Computed values

ZrSe$_2$ [P6$_3$mc] was studied in optB88-vdW, where its cell volume per atom equals 26.2 Å^3/atom.

RbNa$_2$H$_3$ [Immm] was studied in r2SCAN meta-GGA, where its cell volume per atom equals 18.3 Å^3/atom.

Ge$_7$Si [Cm] was studied in SevenNet-0 (machine-learned potential), where its cell volume per atom equals 23.2 Å^3/atom.

ZrCo$_3$B [Pm$\bar{3}$m] was studied in DFT-LDA, where its cell volume per atom equals 10.9 Å^3/atom.